With r2SCAN+rVV10, we obtain for NaTl2InCl4 in P2/m an average atomic basin volume of sodium from Bader analysis of 10.0 Å3, an average atomic basin volume of thallium from Bader analysis of 31.7 Å3, an average atomic basin volume of indium from Bader analysis of 28.8 Å3 and an average atomic basin volume of chlorine from Bader analysis of 33.2 Å3.